[HSE06+D3(BJ)] MgAl2Te4 (R-3m, no. 166): calculated energy gap = 1.37 eV
[r2SCAN+SOC] Y3Rh2In (P4/mmm, no. 123): ΔHf = -0.81 eV/atom
[DFT-HSE06] TaGaB (P21/m, no. 11): average volume per atom = 12.5 Å^3/atom
[SOGGA] IrInS (Pmn21): CBM effective mass = 0.48 m0